With vdW-DF-cx, we obtain for In2Ga2P3As (Amm2, No. 38) a mixing energy relative to In4P3As and Ga4P3As in the Amm2 structure of 21.95 meV atom⁻¹.